orthorhombic HfAuIn (001) surface in Cmcm, 5.1 Å thick | rev-vdW-DF2 | density of electronic states g(E) within roughly 0.2 eV on either side of the Fermi level: 0.784 states/eV per atom
rhombohedral NiGeO₃ (0001) surface in R3̄, 4.5 Å thick | HISS | net magnetization: 0.40 Bohr magnetons per atom
rhombohedral MgTiN₂ (112̄0) surface in R3̄m, 10.5 Å thick | MACE-MPA-0 (machine-learned potential) | surface energy γ: 2.33 J/m^2
Sc2NiAl4Si2 in I4/mmm, (101) surface, 7.8 Å film | r²SCAN | mean nearest-neighbour (NN) spacing: 2.517 Å | z_max − z_min of the slab's atomic positions: 7.095 Å | minimum interatomic distance: 2.380 Å
monoclinic ScIn₃Al₃N₇ in Cm | r²SCAN | mean bond length at the In site for 4-fold coordination: 2.151 Å
tetragonal MnPd₁₂Au₃ in P4/mmm, neutral Pd vacancy (site 2 of 5), 32-atom simulation cell | PBEsol | density of electronic states g(E) within roughly 0.4 eV on either side of the Fermi level: 1.223 states/eV per atom | spin polarization around the Fermi energy: 3.79 % | maximum atom-resolved spin moment: 3.916 μ_B
tetragonal ScZrN₂ (110) surface in P4/mmm, 11.3 Å thick | HSE06 (remark: doubtful: it includes the strain energy of another functional's geometry) | surface energy γ: 1.56 J/m^2
rhombohedral Zr₂Ti₃C₅ in R3̄m, neutral O interstitial, 40-atom simulation cell, with respect to the elemental phases | r²SCAN | formation energy: 0.90 eV
4Hb-TaSe₂, Sb-for-Se substitution (site 2 of 2), 1-in-32 replacement | HSE06+D3(BJ) (remark: doubtful: the cells may differ in a second way, such as a distortion that only some of them made, so their differences needn't come from the stated change) | substitution energy: 2.06 eV
tetragonal Ag₄CuIn in P4/mmm | PBEsol | lowest zone-center optical phonon frequency (negative if imaginary): 57.38 cm⁻¹
tetragonal Sr₂Cu₄GaSn₃ in P4̄m2, neutral Cu vacancy (site 1 of 3), 30-atom simulation cell | r²SCAN | mean outward relaxation of the nearest neighbours around the defect: -0.082 Å | max. displacement of host atoms: 0.144 Å
monoclinic Ni₅As (110) surface in C2/m, 4.1 Å thick | HSE06 | density of electronic states g(E) within roughly 0.2 eV on either side of the Fermi level: 0.544 states/eV per atom
monoclinic Pt₃S₄Te₂ in C2/m, Bi-for-Te substitution, 1-in-6 replacement | r2SCAN+D3(BJ) | a-axis length: 6.437 Å | b-axis lattice constant: 11.15 Å | lattice parameter c: 5.309 Å | average distance from the dopant site to its 3 nearest neighbors: 2.746 Å | relative variation of the volume per atom: -4.335 %
cubic Ba₂CrNbO₆ in Fm3̄m, neutral O vacancy, 40-atom simulation cell, with respect to the elemental phases | PBEsol (remark: not the ground state) | formation energy: 5.38 eV
monoclinic Sr₃Sn₁₂PSe₁₄ in C2 | r²SCAN | a-axis length: 7.401 Å | b-axis lattice constant: 21.68 Å | lattice parameter c: 10.44 Å
WMoGe4, (110) film, about 9 Å thick, with V for the outermost Mo | PBEsol | net magnetization: 0.15 Bohr magnetons per atom
tetragonal HfNi₇As₂ (100) surface in I4/mmm, 3.7 Å thick | r²SCAN | surface energy γ: 1.78 J/m^2
monoclinic Sc₃Fe₈Ga in Cm, Co-for-Fe substitution (site 1 of 4), 1-in-24 replacement | r²SCAN | substitution energy: -0.43 eV
tetragonal La₂Cu₂Ga (101) surface in P4/mbm, 5.2 Å thick | r²SCAN | surface energy γ: 0.96 J/m^2
monoclinic Ba₂ZnO₃ in C2/c, B-for-Zn substitution, 1-in-4 replacement | MACE-MPA-0 (machine-learned potential) | substitution energy: -1.29 eV
monoclinic SnBi₂As in C2/m | LDA | density of electronic states g(E) within roughly 0.4 eV on either side of the Fermi level: 0.542 states/eV per atom
SrTiNiAs2 in I-4m2 | HSE06 (remark: doubtful) | theoretical E_gap: 0.47 eV
trigonal BiSb₃Si₆S₁₈ in P3 | LDA (remark: doubtful: it includes the strain energy of another functional's geometry) | Bi₂Si₃S₉–Sb₂Si₃S₉ mixing energy (P63/m endmembers as reference): 0.452 meV atom⁻¹
Ca2Ir2Al3 in C2/m, neutral Ir-on-Al antisite (next to 3 Al and 3 Ir), 28-atom cell, from the pure elements | SevenNet-0 (machine-learned potential) | formation energy: 0.86 eV
orthorhombic AgAlS₂ (010) surface in Pna2₁, 7.9 Å thick | r²SCAN | surface energy γ: 0.53 J/m^2
Ag2CuSnS4 in I-4 | optPBE-vdW | density of electronic states g(E) within roughly 0.4 eV on either side of the Fermi level: 0.574 states/eV per atom
triclinic AuSiAs in P1, neutral As vacancy, 36-atom simulation cell | r²SCAN | theoretical largest spacing between adjacent energy levels near the Fermi level: 0.310 eV | theoretical electronic gap between occupied and empty levels: 0.000 eV
tetragonal BeZn₃Se₄ (100) surface in I4̄2m, 5.5 Å thick | PBEsol | surface energy γ: 1.12 J/m^2
orthorhombic Ba₄GaO in Pmn2₁ | r²SCAN | density of electronic states g(E) within roughly 0.4 eV on either side of the Fermi level: 0.880 states/eV per atom
trigonal Ga₃As₂Sb in P31m | HSE06 | theoretical E_gap: 0.48 eV
monoclinic BiSbS₃ in C2/m, sheet, 1-layer | N12-SX | theoretical E_gap: 2.14 eV
HfNbAg in P4/nmm, (001) surface, 9.6 Å film | PET-OMat-S (machine-learned potential) | surface energy γ: 2.77 J/m^2